Compound & Case & Functional & Sn–Si distance for the bond formed in the reaction, in the product [Å] & Cl–Si distance for the bond formed in the reaction, in the product [Å] \\
\hline
H/Si(001)-(2×1), H-covered everywhere but the reaction site & reaction SnCl4(g) → SnCl3* + Cl* (dissociative adsorption) at neighbouring atoms of two dimers in one row (bare Si and bare Si), 2.36 nm² slab cell & r2SCAN+rVV10 & 2.59 & 2.08 \\